First-principles data

crystal  space group  system  method  remark  Bader charge of Sc (one atom 1.7 Å from the defect's centre) [e]  Bader charge of O (one atom 2.3 Å from the defect's centre) [e]  Bader charge of Sc (one atom 2.4 Å from the defect's centre) [e]  Bader charge of O (one atom 2.6 Å from the defect's centre) [e]  Bader charge of Sc (one atom 2.6 Å from the defect's centre) [e]  Bader charge of Sc (one atom 2.9 Å from the defect's centre) [e]
cubic scandium oxide  Ia-3  F–F defect pair (F_O–F_O), in the q = -2 charge state  r2SCAN meta-GGA  leaves out electrons in basins with no nucleus  1.39  -1.41  2.09  -1.37  1.88  2.08